Simulation summary

crystal, space group, case, method, remark, result
the gas-phase reaction AlMe2(O2CH) → AlHMe2 + CO2, -, -, CCSD(T)//PBE0-D3(BJ), not checked against measurements, activation enthalpy at 298 K (one step) 190.8 kJ/mol
H at an interstitial site in amorphous In-Ga-Zn oxide (In:Ga:Zn = 10:1:1 at. ratio), -, "177-atom sample no. 4, Fermi level at the conduction band minimum, against ½H2", HSE06, "a learned potential made the glass; the activation energy is too high, to judge by measurements", lowest formation energy plus long-range migration barrier (charge +1) -0.13 eV
Y-doped wurtzite GaN with Y on 16.7% of cation sites, -, "(0001) film at -3% biaxial strain, one quasi-random Ga40Y8N48 cell", r2SCAN, not checked against measurements, electromechanical coupling kt² 1.1 %
pair of neutral V and Xe atoms in vacuum, -, "lowest electronic state found, positive if the Xe end is positive", scalar-relativistic r2SCAN, -, dipole moment (0.7 Å apart) -0.17 D; dipole moment (0.8 Å apart) -2.14 D; dipole moment (0.9 Å apart) -0.53 D; dipole moment (1 Å apart) 0.66 D; dipole moment (1.1 Å apart) 0.56 D; dipole moment (1.2 Å apart) 0.46 D
N(CH3)3 on AlF/Rh(111) at a precoverage of 11.9 AlF/nm², -, 1.01 nm² cell, rev-vdW-DF2, this method missed its lab check on clean surfaces; the search may have missed a lower arrangement of the layer; it binds differently on the clean surface, change in adsorption energy from the clean surface (positive if weaker) 0.95 eV
"H-terminated Si(001)-(2×1) with a nearby top-layer P atom (one atom, nearest equivalent site not bonded to the reaction site)", -, "reaction H* + H* → H2(g) (recombinative desorption) at the two atoms of one dimer (Si-H and Si-H), no H on P, 2.36 nm² cell", RPBE//r2SCAN+rVV10, r2SCAN+rVV10 missed its lab check on barriers, activation barrier 2.53 eV; reverse barrier (from the adsorbed products) 0.67 eV
monoclinic HfO2, #14, "point defect Ba(Hf), net spin 1 μB at charge -1 and 0 μB at charge -2", HISS, "one charge is never the lowest (negative U); such barriers missed their lab check, and real ones can be far lower", classical capture barrier from the configuration-coordinate curves (electron capture at charge -1) 0.95 eV; Marcus capture barrier (electron capture at charge -1) 1.41 eV
B3 AlSb, -, "point defect Zn(Al), charge -1, no free-carrier scattering, 1e20 defects/cm³", r2SCAN + T-matrix and Boltzmann transport, this method missed its lab check on dopants that give free carriers, mean phonon-defect scattering rate from the mass change alone (0.5 THz) 0.0070 ns⁻¹; mean phonon-defect scattering rate from the mass change alone (1 THz) 0.16 ns⁻¹; mean phonon-defect scattering rate from the mass change alone (1.5 THz) 2.2 ns⁻¹; mean phonon-defect scattering rate from the mass change alone (2 THz) 8.7 ns⁻¹; mean phonon-defect scattering rate from the mass change alone (3 THz) 5.4 ns⁻¹
surface reaction (CH3)3CN(ads) + O(ads) → CH3C(CH2)(CH3)N(ads) + OH(ads) on W(110), -, -, rev-vdW-DF2, -, C-H distance in the transition state (breaking bond) 1.56 Å; H-O distance in the transition state (forming bond) 1.13 Å; magnitude of the transition state's imaginary frequency (rigid slab) 807 cm-1; net Bader charge on the adsorbate in the transition state -2.01 e; zero-point correction to the forward barrier -0.14 eV
NiAs-type NiBi, -, -, RPBE + Boltzmann transport, the same calculation in r2SCAN missed its lab check, phonon-limited resistivity at 673 K (along a) 23.4 μΩ cm; phonon-limited resistivity at 673 K (along c) 34.4 μΩ cm; phonon-limited resistivity at 673 K (averaged over directions) 26.2 μΩ cm
an intermediate of the gas-phase reaction Hf(MeCp)2(CH3)2 + HOSiH2OSiH2OH → Hf(OSiH2OSiH2OH)(MeCp)(CH3)2 + MeCpH, -, "singlet, whose only reacting bonds are the old H-O and the new Hf-O and the new H-C; path: direct proton transfer from the second OH; second reactant: a molecular model of a pair of neighbouring silanols; surface modeled: silica; MeCpH: 1-methylcyclopentadiene", ωB97M-V//ωB97X-D3(BJ), not checked against measurements, enthalpy at 298 K relative to the separated reactants -57.0 kJ/mol
"butanal adsorbed on hydroxylated monoclinic ZrO2(-111), with 4.5 bridging OH per nm²", -, "coverage 0.75 per nm², intact", r2SCAN+rVV10, not checked against measurements; a bond of the surface opens, adsorption energy (negative if bound) -1.40 eV